Simulation summary

binary-encounter-Bethe (BEB) theory on Hartree-Fock orbitals with an ωB97M-V threshold predicts that gaseous SiBr2I (name: dibromoiodosilyl radical) (remark: not checked against measurements) has an electron-impact ionization rate constant (Maxwellian EEDF, T_e = 2 eV) of 6.3e-16 m³/s, an electron-impact ionization rate constant (Maxwellian EEDF, T_e = 3 eV) of 4.7e-15 m³/s, an electron-impact ionization rate constant (Maxwellian EEDF, T_e = 5 eV) of 2.8e-14 m³/s and an electron-impact ionization rate constant (Maxwellian EEDF, T_e = 10 eV) of 1.3e-13 m³/s.